DFT results

Stillinger-Weber (force field) gives Hg2STe [P3m1] (-1% uniaxial strain along [0001]) a lowest zone-center optical phonon frequency (negative if imaginary) of 45.04 cm^-1.
r2SCAN predicts that Cr$_{2}$Tl [#139] has a lowest zone-center optical phonon frequency (negative if imaginary) of 125.1 cm^-1.
PBE predicts that tetragonal NbHfO4 [P-4m2] has a lowest zone-center optical phonon frequency (negative if imaginary) of -70.01 cm^-1.
PET-OMat-S (machine-learned potential) predicts that SnSi$_{3}$C$_{2}$Ge$_{2}$ [#8] has a lowest zone-center optical phonon frequency (negative if imaginary) of 93.86 cm^-1.
PBEsol gives GaAl2B3As6 [P3m1] a lowest zone-center optical phonon frequency (negative if imaginary) of 42.74 cm^-1.
SevenNet-l3i5 (machine-learned potential) gives SrBaZr$_{2}$O$_{6}$ [#25] a lowest zone-center optical phonon frequency (negative if imaginary) of 52.02 cm^-1.
PBE+D3(BJ) predicts that CdSnS$_{2}$ [#160] has a lowest zone-center optical phonon frequency (negative if imaginary) of 36.35 cm^-1.
PBEsol gives BaAlSiH [P3m1] (+1% biaxial strain in the (10-10) plane) a lowest zone-center optical phonon frequency (negative if imaginary) of 141.1 cm^-1.
MACE-MPA-0 (machine-learned potential) gives PtIr7Ge7Si [Cm] a lowest zone-center optical phonon frequency (negative if imaginary) of 36.80 cm^-1.
MEAM (force field) predicts that rock salt TiC [#225] (-2% uniaxial strain along [001]) has a lowest zone-center optical phonon frequency (negative if imaginary) of 670.3 cm^-1.
SevenNet-l3i5 (machine-learned potential) predicts that Mg$_{2}$ScGa$_{3}$O$_{8}$ [#166] has a lowest zone-center optical phonon frequency (negative if imaginary) of 117.0 cm^-1.
PBEsol gives NaCuLu2O4 [I-4m2] a lowest zone-center optical phonon frequency (negative if imaginary) of 74.92 cm^-1.